wurtzite AlN with 4.17% B on the cation sublattice, Al46B2N48 SQS (one configuration), (0001) film strained biaxially by +3%, homogeneous +P to -P or reverse switching through the layered hexagonal structure / HSE06 on r2SCAN+rVV10 geometries / calculated energy gap (at the transition state) 4.56 eV
Cr–As pair (neutral atoms, isolated), lowest state found, classical two-body scattering using the repulsive portion of V(R), COM collision energy / scalar-relativistic CCSD(T) (remark: not checked against measurements; less sure, as one determinant describes the pair poorly) / σm at 100 eV 3.76 Å² / σm at 300 eV 2.30 Å² / σm at 1000 eV 1.17 Å²
gaseous ZnF2⁻, doublet, anion of: zinc difluoride / ωB97X-D3(BJ) / Hirshfeld partial charge on zinc 0.01 e / Hirshfeld charge on each F atom -0.50 e / Hirshfeld Nα − Nβ for the Zn atom 0.86 / Hirshfeld atomic spin population of each F 0.07
isolated W atom on suspended single-layer h-BN containing a hexavacancy whose 6 edge atoms are each passivated by one H / RPBE on r2SCAN+rVV10 geometries (remark: the same calculation in r2SCAN+rVV10 missed its lab check; a lower state that displaces an atom of the sheet isn't counted) / Eb at the lowest-energy site, relative to the free atom (positive = bound) 0.01 eV / ΔE_min (ref. adatom on pristine sheet) -0.13 eV
bare monoclinic ZrO2(-111), reaction Zr* + TaCl5(g) → [1 Ta in Zr's place, with 1 Cl adsorbed]* + ZrCl4(g) at a top Zr atom (originally bonded to 6 O), 1.33 nm² cell / RPBE//r2SCAN+rVV10 (remark: not checked against measurements) / conversion reaction energy -0.85 eV
gaseous Nb(NEt2)3⁻, quartet, anion of: tris(diethylamido)niobium / ωB97X-D3(BJ) / distance from central Nb to ligand N 2.106 Å / angle N-Nb-N 120 deg
methylated silica glass (SiCOH) with three Si atoms per methyl group (simulation cell Si30C10O55H30), reaction Si-O + NH3 → Si-NH2 + H-O of one molecule with one Si-O bond, no molecule present yet, one scissile bond of 1.63 Å chosen for a low-energy TS, Si to be attacked linked to 4 O, leaving-group O linked to 2 Si at 126° to that bond / r2SCAN+rVV10 (remark: the glass is a bond-switching model) / partial charge of the attacked silicon from Bader analysis 3.26 e / Bader charge of the leaving oxygen -1.63 e
Ti substituting for Ni at the Σ9 (221)[1-10] symmetric tilt grain boundary in CsCl-type NiAl, one solute atom per 0.74 nm² / DFT-r2SCAN (remark: not checked against measurements; the cut leaves faces that lie above the crystal's plain ones) / ΔW_sep per solute atom (Rice-Wang), as-cleaved solute site, negative for embrittlement -0.32 eV / change in ideal work of separation per area, solute remaining where cleavage leaves it -0.07 J m⁻² / E(solute at its as-cleaved free-surface site) − E(solute substituted in bulk NiAl) -1.55 eV
alpha-quartz silica in #154, Ga atom occupying a Si lattice site (Ga_Si), charge 0, spin 1/2, about C1 symmetry, nucleus: O with 1 Si at 1.60 Å and 1 Ga at 1.77 Å, 2.79 Å from the atom with the most spin / r2SCAN on HSE06 geometries (remark: HSE06, which gave the structure, may spread the hole too far; in a test radical the isotropic part was over 25% off the all-electron value) / isotropic hyperfine interaction with the oxygen-17 nucleus -13.7 MHz / oxygen-17 anisotropic hyperfine constant b, defined by A∥ = a + 2b -15.0 MHz
tungsten nickel phosphide (WNiP2) in #194, r2SCAN lattice parameters and atomic positions / r2SCAN + Boltzmann transport with a constant mean free path (remark: this method missed its lab check; the bands' parts of the mean Hall coefficient nearly cancel, so unequal scattering could change even its sign) / ordinary Hall coefficient for B ∥ a and ωcτ ≪ 1 at 295 K (RH < 0 for electrons) 0.826 ×10⁻¹⁰ m³/C / low-field ordinary RH (295 K, H ∥ c) -10.6 ×10⁻¹⁰ m³/C / directionally averaged low-field Hall coefficient R0 at T = 295 K -2.98 ×10⁻¹⁰ m³/C
diamond cubic silicon, Se-vacancy complex (Se_Si–V_Si), net spin moment: 2 μB for charge 0, 1 μB for charge -1 / DFT-r2SCAN (remark: the spin is unsure; one charge would lose its carrier to a band; such energies were too low in their lab check) / vertical optical ionization energy, electron to the conduction band, initial charge state -1 0.12 eV / vertical transition energy for radiative hole capture, initial charge state -1 0.65 eV
HZO in #7, pair made of a C atom occupying an O lattice site and the O vacancy (C_O–V_O), polar orthorhombic phase, Hf and Zr in alternate (001) planes, charge +1, spin 1/2, on the O site with 2 Hf and 2 Zr at a mean 2.19 Å and the O site with 2 Hf and 2 Zr at a mean 2.19 Å, about C1 symmetry, nucleus: Zr with 6 O at 2.06 to 2.28 Å and 1 C at 2.32 Å, 2.32 Å from the atom with the most spin / DFT-HSE06 (remark: this charge is never the stable one) / f-electron spin density integrated over the atomic PAW sphere 0.001 electrons